Calculated properties

Q: What does PBEsol (partly with r²SCAN force constants) + T-matrix and Boltzmann transport give for substitutional W on the B site (WB) in c-BN (neutral charge state, 1 unpaired electron, defect concentration 1 × 10²⁰ cm⁻³) (remark: the same calculation in r2SCAN missed its lab check; leaves out scattering by the defect's spin or reorientation; from a small supercell, whose images affect the defect strongly; the force constants are rough; sensitive to a small gap between the defect's levels)?
A: The κph at T = 200 K is 285 W m-1 K-1, the κph at T = 400 K is 255 W m-1 K-1 and the κph at T = 600 K is 228 W m-1 K-1.